{"compound": "GaEt3 adsorbed on α-quartz SiO2(0001) with 9.7 geminal silanols per nm²", "system": "molecular adsorbate, areal density 0.70 nm⁻²", "method": "HSE06-D3//r2SCAN+rVV10", "remark": "the same calculation in r2SCAN+rVV10 missed its lab check", "electronic adsorption energy ΔE_ads, exothermic negative [eV]": -0.81}